crystal & symmetry & case & method & remark & highest optical phonon frequency at Γ [cm^-1] \\
\hline
Rb2KInBr4 & P2/m & +2% uniaxial strain along [001] & r2SCAN & without LO-TO splitting & 119 \\
Mg2Cd2SSe3 & P3m1 & -1% isotropic strain within the (11-20) plane & PBEsol & without LO-TO splitting & 353 \\
Nb2PdSi2 & Immm & - & r2SCAN & without LO-TO splitting & 488 \\
IrPdGe4 & P4/mmm & - & MACE-MPA-0 (machine-learned potential) & without LO-TO splitting & 191 \\